Simulation summary

HSE06 with spin–orbit coupling gives In0.375Al0.625As/AlAs0.4375Sb0.5625 on InP(001) a CBO (second layer − the first layer) of 0.227 eV, a VBO (first layer − the second layer) of -0.358 eV, a theoretical band gap of the first layer of 1.611 eV and a theoretical band gap of the second layer of 1.480 eV.
HSE06 with spin–orbit coupling gives GaAs<sub>1−x</sub>P<sub>x</sub> (x = 0.4375)/AlAs, (001) orientation, at the in-plane lattice constant of AlAs<sub>0.375</sub>P<sub>0.625</sub> a CBO (second layer − the first layer) of -0.469 eV, a VBO (first layer − the second layer) of 0.327 eV, a theoretical band gap of the first layer of 1.937 eV and a theoretical band gap of the second layer of 1.794 eV.
HSE06 with spin–orbit coupling predicts that InAs<sub>1−x</sub>P<sub>x</sub> (x = 0.6875)/InAs<sub>1−x</sub>P<sub>x</sub> (x = 0.5), (001) orientation, at the in-plane lattice constant of InP has a CBO (second layer − the first layer) of -0.081 eV, a VBO (first layer − the second layer) of -0.105 eV, a theoretical band gap of the first layer of 1.020 eV and a theoretical band gap of the second layer of 0.834 eV.
a dielectric-dependent hybrid with spin–orbit coupling gives SrSnO<sub>3</sub>/SrZrO<sub>3</sub>, (001) orientation, at the in-plane lattice constant of SrZrO<sub>3</sub> (remark: this method failed a lab check: barrier for electrons) a CBO (second layer − the first layer) of 1.972 eV.
HSE06 with spin–orbit coupling predicts that In<sub>0.125</sub>Ga<sub>0.875</sub>As<sub>0.6875</sub>P<sub>0.3125</sub>/In<sub>0.4375</sub>Al<sub>0.0625</sub>Ga<sub>0.5</sub>P, (001) orientation, at the in-plane lattice constant of GaAs has a CBO (second layer − the first layer) of 0.228 eV, a VBO (first layer − the second layer) of 0.390 eV, a theoretical band gap of the first layer of 1.439 eV and a theoretical band gap of the second layer of 2.058 eV.
HSE06 with spin–orbit coupling gives MgTe/Cd<sub>x</sub>Mg<sub>1−x</sub>Te (x = 0.4375), (001) orientation, at the in-plane lattice constant of CdTe a CBO (second layer − the first layer) of -0.489 eV, a VBO (first layer − the second layer) of -0.306 eV, a theoretical band gap of the first layer of 2.935 eV and a theoretical band gap of the second layer of 2.139 eV.
HSE06 with spin–orbit coupling predicts that Al0.875Ga0.125N/Al0.625Ga0.375N on AlN(0001) has a CBO (second layer − the first layer) of -0.386 eV, a theoretical band gap of the first layer of 5.327 eV and a theoretical band gap of the second layer of 4.692 eV.
HSE06 with spin–orbit coupling gives In<sub>0.875</sub>Al<sub>0.125</sub>As<sub>0.8125</sub>Sb<sub>0.1875</sub>/Al<sub>0.6875</sub>Ga<sub>0.3125</sub>As<sub>0.25</sub>Sb<sub>0.75</sub>, (001) orientation, at the in-plane lattice constant of GaSb a CBO (second layer − the first layer) of 1.065 eV, a VBO (first layer − the second layer) of -0.152 eV, a theoretical band gap of the first layer of 0.362 eV and a theoretical band gap of the second layer of 1.275 eV.